At the PBE level, CdEuGeS4 (Ama2, no. 40) shows a μ_spin(Eu) of 6.76 μB.